Simulation summary

Within HISS, the BaCu$_2$Sb$_2$Se$_6$ (010) surface (P$\bar{1}$, No. 2) (6.8 Å film) is found to have a valence band maximum below the vacuum level of 6.06 eV.
Within DFT (PBEsol), the (11$\bar{2}$0) face of gallium aluminum nitride Ga$_3$AlN$_4$ (R3m, No. 160) (6.3 Å film) is found to have an electron affinity (EA) of 4.00 eV.
Within HISS, the (110) surface of Ag4CuZn5 (P4/mmm) (4.2 Å film) is found to have a calculated bandgap of 0.00 eV.
NaAcPb2Se4 (I-4m2) was studied in HSE06 hybrid DFT, where its E$_{form}$ equals -1.27 eV atom⁻¹.